Janus MoSSe homobilayer with atomic sequence S-Mo-Se-Se-Mo-S and stacking sequence AbA BcB from bottom to top, compressed along the stacking direction at 4 GPa, stacking written bottom first, anions in caps | HSE06 on r2SCAN+rVV10 geometries (remark: not checked against measurements) | K-point splitting of the top two valence bands: 96 meV | atom-averaged electrostatic potential of the upper layer minus that of the lower layer: -72.4 mV